Calculated properties

HSEsol run on Mg2ZnCdS3Se [P4/mmm, tetragonal] (remark: doubtful: it includes the strain energy of another functional's geometry) finished: mixing energy relative to Mg2Cd2S3Se and Mg2Zn2S3Se in the P4/mmm structure = 24.07 meV/atom